Task: estimate the LDA result for MnP-type PdGe [Pnma] (compare: elements).
Answer: calculated band gap in LDA 0.00 eV